{"compound": "LaYB12", "space_group": "No. 225", "method": "r²SCAN", "bare conduction-electron plasma energy E_p [eV]": 5.78, "lowest plasmon frequency [eV]": 1.81, "above-plasmon transparency window width [eV]": 0.21, "solar energy absorption of an opaque layer [%]": 44, "light transmittance τ_v of a 10 nm layer [%]": 73, "mean interband ε″ (800–2500 nm)": 0.54}
{"compound": "Ba2RhZn3", "space_group": "No. 69", "method": "r²SCAN", "bare conduction-electron plasma energy E_p [eV]": 3.60, "lowest bare plasma energy over all polarisations [eV]": 2.72, "lowest plasmon frequency [eV]": 9.62, "plasmonic figure of merit −ε′/ε″ at 633 nm": 0.37, "solar energy absorption of an opaque layer [%]": 40, "light transmittance τ_v of a 10 nm layer [%]": 33}
{"compound": "CaAlC", "space_group": "No. 166", "method": "r2SCAN+rVV10", "bare conduction-electron plasma energy E_p [eV]": 2.31, "lowest bare plasma energy over all polarisations [eV]": 0.99, "lowest plasmon frequency [eV]": 15.49, "solar energy absorption of an opaque layer [%]": 66, "light transmittance τ_v of a 10 nm layer [%]": 64, "width of the hyperbolic region [eV]": 0.24}
{"compound": "Ca3Ga9Al2", "space_group": "No. 71", "method": "r²SCAN", "bare conduction-electron plasma energy E_p [eV]": 5.33, "lowest bare plasma energy over all polarisations [eV]": 4.93, "lowest plasmon frequency [eV]": 13.60, "plasmonic figure of merit −ε′/ε″ at 633 nm": 0.08, "solar energy absorption of an opaque layer [%]": 32, "light transmittance τ_v of a 10 nm layer [%]": 14}
{"compound": "Sc4Ni3", "space_group": "No. 12", "method": "r²SCAN", "bare conduction-electron plasma energy E_p [eV]": 3.28, "lowest bare plasma energy over all polarisations [eV]": 2.95, "lowest plasmon frequency [eV]": 13.18, "solar energy absorption of an opaque layer [%]": 45, "light transmittance τ_v of a 10 nm layer [%]": 30, "width of the hyperbolic region [eV]": 0.00}
{"compound": "Sc4Co3Ga16", "space_group": "No. 123", "method": "r²SCAN", "bare conduction-electron plasma energy E_p [eV]": 2.75, "lowest bare plasma energy over all polarisations [eV]": 1.66, "lowest plasmon frequency [eV]": 14.95, "solar energy absorption of an opaque layer [%]": 42, "light transmittance τ_v of a 10 nm layer [%]": 15, "width of the hyperbolic region [eV]": 0.00}
{"compound": "LuNi4Sn", "space_group": "No. 216", "method": "r²SCAN", "bare conduction-electron plasma energy E_p [eV]": 3.08, "solar energy absorption of an opaque layer [%]": 42, "light transmittance τ_v of a 10 nm layer [%]": 23, "mean interband ε″ (800–2500 nm)": 41}
{"compound": "Sc5IrAu4", "space_group": "No. 123", "method": "r²SCAN", "bare conduction-electron plasma energy E_p [eV]": 5.42, "lowest bare plasma energy over all polarisations [eV]": 4.67, "lowest plasmon frequency [eV]": 12.13, "plasmonic figure of merit −ε′/ε″ at 633 nm": 0.60, "solar energy absorption of an opaque layer [%]": 40, "light transmittance τ_v of a 10 nm layer [%]": 58}
{"compound": "PrZnGa", "space_group": "No. 194", "method": "r²SCAN", "bare conduction-electron plasma energy E_p [eV]": 3.25, "lowest bare plasma energy over all polarisations [eV]": 2.06, "lowest plasmon frequency [eV]": 12.98, "plasmonic figure of merit −ε′/ε″ at 633 nm": 0.01, "solar energy absorption of an opaque layer [%]": 48, "light transmittance τ_v of a 10 nm layer [%]": 38}
{"compound": "PbSn2As2", "space_group": "No. 166", "method": "r2SCAN+rVV10", "bare conduction-electron plasma energy E_p [eV]": 4.49, "lowest bare plasma energy over all polarisations [eV]": 4.15, "lowest plasmon frequency [eV]": 15.19, "plasmonic figure of merit −ε′/ε″ at 633 nm": 0.27, "solar energy absorption of an opaque layer [%]": 30, "light transmittance τ_v of a 10 nm layer [%]": 8}
{"compound": "Hf8In2C3N3", "space_group": "No. 164", "method": "r²SCAN", "bare conduction-electron plasma energy E_p [eV]": 2.85, "lowest bare plasma energy over all polarisations [eV]": 1.98, "lowest plasmon frequency [eV]": 16.88, "solar energy absorption of an opaque layer [%]": 44, "light transmittance τ_v of a 10 nm layer [%]": 23, "width of the hyperbolic region [eV]": 0.00}
{"compound": "hexagonal Sc3In", "space_group": "No. 194", "method": "r²SCAN", "bare conduction-electron plasma energy E_p [eV]": 2.38, "lowest bare plasma energy over all polarisations [eV]": 2.29, "lowest plasmon frequency [eV]": 12.92, "plasmonic figure of merit −ε′/ε″ at 633 nm": 0.17, "solar energy absorption of an opaque layer [%]": 47, "light transmittance τ_v of a 10 nm layer [%]": 34}